Formula & Case & Method & Remark & Result \\
\hline
Ga dangling bond (backed by three N) with Ge in place of the Ga near the interface of SiO2 on the polar faces of GaN & SiO$_2$/GaN interface 1, gallium-polar (0001) orientation of the GaN, 0.7 Å into the GaN & DFT-HSE06 & one site in one model & total spin moment in charge state 0 0.00 μB; nearest-neighbor distance of the Ge atom, to N, charge state 0 1.993 Å; IAO atomic charge of Ge for the defect in charge state 0 0.68 e \\
Ge-centred dangling bond with Si₂Ge back-bonds near the SiO$_2$/Si$_{0.25}$Ge$_{0.75}$(001) interface with Si$_{0.25}$Ge$_{0.75}$ at its own relaxed lattice constant & 0.9 Å from interface 1 on the Si$_{0.25}$Ge$_{0.75}$ side & DFT-HSE06 & one site in one model & total spin moment in charge state +1 0.00 μB; nearest-neighbor distance of the Ge atom, to Si, charge state +1 2.396 Å; IAO atomic charge of Ge for the defect in charge state +1 0.15 e \\
Si dangling-bond defect of the Si_2O≡Si type near the interface of HfO$_2$ on Si(001) & 0.5 Å deep in Si, interface 1, top HfO$_2$/Si(001) interface & DFT-HSE06 & one site in one model & total spin moment in charge state +1 0.00 μB; nearest-neighbor distance of the Si atom, to O, charge state +1 1.616 Å; IAO atomic charge of Si for the defect in charge state +1 0.83 e \\
added copper atom in amorphous SiOₓ at x = 1.5 & total charge +1, sample mean over the set of cells & DFT-r2SCAN & the glass is a bond-switching model & total magnetic moment in the initial state of migration 0 μB; shortest interatomic distance to Cu in the initial state of migration 1.98 Å; lattice strain energy of the amorphous network before the migration jump 0.55 eV \\
regular bond between two silicon atoms near the Si(001)/SiO$_2$ interface & 1.6 Å into Si from interface 2, site bonded to 1 O and 3 Si & DFT-HSE06 & one site in one model & total spin moment in charge state 0 0.00 μB; shortest Si–Si internuclear distance across the vacancy with defect charge q = 0 2.31 Å \\
O vacancy with added N near the amorphous HfO$_2$/amorphous In$_3$GaZn$_2$O$_8$ interface & at a depth of 0.5 Å in amorphous In$_3$GaZn$_2$O$_8$ from interface 2 & DFT-HSE06 & one site in one model & total spin moment in charge state -1 0.00 μB; nearest-neighbor distance of the N atom, to Zn, charge state -1 1.944 Å; IAO atomic charge of N for the defect in charge state -1 -1.14 e \\
oxygen vacancy after F addition in the near-interface region of Al$_2$O$_3$ (amorphous) on In$_2$O$_3$(001) (bixbyite) & at a depth of 1.9 Å in amorphous Al$_2$O$_3$ from interface 1 & DFT-HSE06 & one site in one model & total spin moment in charge state +1 0.00 μB; nearest-neighbor distance of the F atom, to Al, charge state +1 1.77 Å; IAO atomic charge of F for the defect in charge state +1 -0.50 e \\
O vacancy with added N near the amorphous SiO$_2$/amorphous InGaZnO$_4$ interface & at a depth of 6.4 Å in amorphous InGaZnO$_4$ from interface 1 & DFT-HSE06 & one site in one model & total spin moment in charge state +1 0.00 μB; nearest-neighbor distance of the N atom, to O, charge state +1 1.494 Å; IAO atomic charge of N for the defect in charge state +1 -0.73 e \\